## Ti$_2$InC (space group P6$_3$/mmc), ε$_{biax}$ = +3.6% in the (10$\bar{1}$0) plane, all other strains zero
rev-vdW-DF2 results
DOS within ~0.2 eV of E$_F$: 0.348 states/eV per atom

## Ag$_2$CuAl$_6$ (space group P$\bar{3}$m1)
PET-OMAD-S (machine-learned potential) results
enthalpy of formation: -0.1 eV/atom

## ordered Mg$_{0.25}$Zn$_{0.75}$S$_{0.5}$Se$_{0.5}$ (space group P3m1), in the CdZn$_3$S$_2$Se$_2$ lattice
HSEsol results
calculated energy band gap: 2.5 eV

## V6N (space group P-31m)
r2SCAN meta-GGA results
lowest ω$_{opt}$(Γ) (< 0 if imaginary): -100.9 cm⁻¹